DFT results

O2 Pb1 Sn1 [No. 28], under biaxial strain of +2% in the (001) plane, other dimensions fixed
functional: LAK
remark: doubtful: the k-points may have missed a band edge, or a crossing of bands
calculated VBM–CBM gap: 2.02 eV

SnSi4C5 [Imm2], +1% biaxial strain in the (001) plane
functional: HSE06@PBE
calculated VBM–CBM gap: 1.83 eV